With GGA-PBEsol, we obtain for YGa4N5 (R-3m) a conduction-band effective mass of 0.23 m_e.
Calculations on BiAlO3 (R3m) (biaxially strained by +1.5% in the (0001) plane) with PBE+D3(BJ) yield a conduction-band effective mass of 0.32 m_e.
With r²SCAN, we obtain for ordered Ge0.5Si0.5O2 (F-43m) a conduction-band effective mass of 0.48 m_e.
Calculations on rhombohedral CsGeBr3 (sheared by +1.5% between the [0001] and [11-20] axes) with r²SCAN+D3(BJ) yield a conduction-band effective mass of 0.14 m_e.
With DFT-LDA, we obtain for KLiO (I4/mmm) a conduction-band effective mass of 0.48 m_e.
With rVV10, we obtain for SnZnS2 (P-6m2) a conduction-band effective mass of 0.63 m_e.
Calculations on W2MoO9 (Cmmm) (biaxially strained by +2% in the (001) plane) with GGA-PBEsol (remark: doubtful: the gap is so narrow that the bands may be inverted) yield a conduction-band effective mass of 0.23 m_e.
Calculations on Li2NbBiO6 (R3) (biaxially strained by +4.5% in the (0001) plane) with GGA-PBEsol yield a conduction-band effective mass of 0.65 m_e.
With GGA-PBE, we obtain for SnZrGe2O8 (Pmm2) a conduction-band effective mass of 0.23 m_e.
Calculations on PbMgSSe (P-6m2) with GGA-PBEsol yield a conduction-band effective mass of 0.40 m_e.
Calculations on Hf3Si3N8 (R3) with GGA-PBE (remark: doubtful) yield a conduction-band effective mass of 1.06 m_e.
With GGA-PBEsol, we obtain for wurtzite MgTe (biaxially strained by -1.5% in the (10-10) plane) a conduction-band effective mass of 0.17 m_e.
With r²SCAN, we obtain for YBiH2O4 (Pm) a conduction-band effective mass of 0.51 m_e.
With PBE+D3(BJ), we obtain for AlGa3B4N4P4 (P-6m2) (biaxially strained by +1% in the (0001) plane) (remark: doubtful: the gap is so narrow that the bands may be inverted) a conduction-band effective mass of 0.11 m_e.
Calculations on ordered PbS0.25Se0.75 (Pmm2) (initial symmetry Pmm2) with rev-vdW-DF2 (remark: doubtful) yield a conduction-band effective mass of 0.14 m_e.
With GFN1-xTB (tight binding), we obtain for Mo4S6SeTe (Pm) (remark: doubtful: it relaxed to a cell whose proportions differ from the given one's by over 8%) a conduction-band effective mass of 0.85 m_e.
Calculations on Pb2Cd3S4Se (Imm2) with GGA-PBEsol yield a conduction-band effective mass of 1.18 m_e.
Experimentally, AlAs (F-43m) has an electron mass of 0.71 m_e (density-of-states, X minimum). With GGA-PBE, we obtain for wurtzite AlAs (P63mc) a conduction-band effective mass of 0.19 m_e.
Calculations on YInGa2O6 (Cm) (under uniaxial strain of +2.4% in the [100] direction) with GGA-PBE yield a conduction-band effective mass of 0.27 m_e.
Calculations on hexagonal La2O3 (under uniaxial strain of +2% in the [1-100] direction) with r²SCAN+D3(BJ)-ATM (remark: doubtful) yield a conduction-band effective mass of 1.60 m_e.
With GGA-PBE, we obtain for Ti2N2Se (Cmc21) a conduction-band effective mass of 0.90 m_e.
Calculations on NaLiTaNbO6 (R3) (biaxially strained by +1.5% in the (0001) plane) with GGA-PBEsol yield a conduction-band effective mass of 0.96 m_e.
Calculations on Sr2BiNbO6 (Pmm2) (cell parameters taken from Ba2BiNbO6) with GGA-PBEsol (remark: doubtful) yield a conduction-band effective mass of 2.06 m_e.
With GGA-PBEsol, we obtain for Li7TaO6 (R3) (-0.75% uniaxial strain along [1-100]) (remark: doubtful) a conduction-band effective mass of 2.40 m_e.